Calculated properties

C22H28N2O4 (No. 2) / HSE06 hybrid DFT / computed E_g: 3.54 eV
ScNi2B2 (No. 139) / r2SCAN meta-GGA / ε_1 at 633 nm: -8.8 / imaginary part of the dielectric function at 633 nm: 15